Task: estimate the r²SCAN+rVV10 with HSE06 band edges result for an interstitial H atom (H_i) in tetragonal Al2BiSb in I-42d (in the growth that favours it most).
Answer: defect formation energy at the valence band maximum (q = +1) 1.35 eV and defect formation energy at the valence band maximum (q = -1) 2.01 eV

Q: What does r²SCAN+rVV10 give for a random solid solution of B0.964Sb0.036N in P63/mmc (remark: The cell didn't keep the structure that is given, since its atoms moved up to 1.2 Å from their sites, so its values are those of a distorted form)?
A: The heat of mixing is 24.1 meV/atom, the Ω (regular solution model) is 1.401 eV per shared site, the density ρ is 2.46 g/cc and the volume in excess of the Vegard's law prediction is 6.3 %.